{"compound": "orthorhombic GaBa₃N₃", "space_group": "Cmcm", "method": "r²SCAN", "volume [Å³ per atom]": 21.8}